With PBEsol, we obtain for an iron substitutional on rhodium (FeRh) in CuPtRhNb (#119) (1-in-8 replacement) a substitutional energy of 1.14 eV.
Calculations on a Cd5S4Se(11-20) slab (#166) (5.8 Å thin film) with r2SCAN yield a surface energy σ of 0.85 J m-2.
Calculations on neutral antisite aluminum on the yttrium sublattice (AlY) in AlPd2Y (#194) (32-site supercell) with HSE06 yield a DOS near EF (about ±0.4 eV) of 0.436 states/eV per atom.
With r2SCAN+SOC, we obtain for ZnNi2Se4 (I41/amd) a DOS near EF (about ±0.4 eV) of 0.623 states/eV per atom.
Calculations on Zn4CdSSe4 (#119) with PET-MAD-S 1.6 (machine-learned potential) (remark: without LO-TO splitting) yield a top zone-centre optical mode of 293 cm⁻¹.
With PBEsol, we obtain for Hf3Rh2NiGa2Al (Cm) a DOS near EF (about ±0.4 eV) of 0.486 states/eV per atom.
Calculations on In3RhIr2Mg3 (#189) with PBEsol yield an elastic stiffness constant C33 of 153.0 GPa, an elastic stiffness constant C44 of 40.95 GPa, a Voigt-Reuss-Hill Poisson ratio ν_VRH of 0.333, a polycrystalline P-wave velocity of 4.299 km s⁻¹, a S-wave velocity of the polycrystalline material of 2.154 km s⁻¹ and an elastic-constant Debye temperature TD of 277.1 K.
Calculations on copper molybdate (CuMoO4) (#63) with PBEsol yield a net magnetization of 0.17 μB/atom.
Calculations on a tellurium substitutional on sulfur (TeS) (site 2 of 3) in a sheet of Pt2HfS3Se3 (1-in-9 replacement) with r2SCAN+rVV10 yield a substitutional energy of 0.05 eV.
With PBEsol, we obtain for a chromium substitutional on arsenic (CrAs) in famatinite-type Cu3AsSe4 (1-in-4 replacement) a substitutional energy of -0.36 eV.
With r2SCAN, we obtain for a rhodium substitutional on cobalt (RhCo) in CoIr7 (#225) (1-in-4 replacement) a DOS near EF (about ±0.4 eV) of 0.916 states/eV per atom, a DOS spin polarization near EF of 0.37 % and a highest spin moment of any atom of 2.196 μB.
With PBEsol, we obtain for an Au4Mg5Ge(110) slab (#123) (9.2 Å thin film) a workfunction of 4.02 eV.
With PET-MAD-S 1.6 (machine-learned potential), we obtain for Y6PtZn5 (Cmmm) a lowest zone-center optical phonon frequency (negative if imaginary) of 53.35 cm⁻¹.
With r2SCAN, we obtain for a neutral selenium vacancy (VSe) (site 4 of 4) in selenium (Se) (#19) (pure-element reservoirs, 32-atom supercell) (remark: doubtful: it includes the strain energy of another functional's geometry) a formation enthalpy of 0.06 eV.
Calculations on the neutral titanium vacancy (VTi) in CoTiGe2 (#129) (32-site supercell) with PBEsol yield a DOS near EF (about ±0.4 eV) of 0.610 states/eV per atom.
Calculations on the neutral lithium vacancy (VLi) in Bi2LaLi2Na (#12) (pure-element reservoirs, 24-atom supercell) with PBEsol+D3 (remark: doubtful: it includes the strain energy of another functional's geometry) yield a formation enthalpy of 1.45 eV.